Computed values

[LAK on r2SCAN geometries] InGaZnO4 quenched into the amorphous state at 270 K ps⁻¹, O atom (bonded to 3 In and 1 Ga at 1.86 to 2.23 Å), defect-free, melt-quenched sample 1 (remark: such values missed their lab check; a learned potential made the glass): ¹⁷O C_Q = 1.65 MHz